Calculated properties

When an O atom (in a molecule with no bond to the surface; bonded to H and C; accepting an H bond from O, donating an H bond to O) of intact adsorbed BuOH on amorphous SiO2 with 4.1 OH groups/nm² (adsorbate coverage of 0.69 per nm²) is calculated with PBEsol ΔSCF on r2SCAN+rVV10 geometries (remark: its lab check passed, but had no case like this; one small patch, and a learned potential made the glass; the surface is metastable, as it has a lower form), the O 1s binding energy (referenced to the vacuum level of the adsorbate-free surface, calibrated to one measured line) is 538.48 eV and the binding energy offset of the oxygen 1s photoemission peak from the substrate's own peak is 0.32 eV.